DFT results

Within r²SCAN, W₂CoPt (Pmm2) (under 8 GPa) is found to have an a-axis length of 2.679 angstrom, a lattice parameter b of 4.338 angstrom, a cell length c of 4.774 angstrom, a D_calc of 18.61 g cm⁻³, an average nearest-neighbor distance of 2.663 angstrom and a d_min(Co–first shell) of 2.651 angstrom.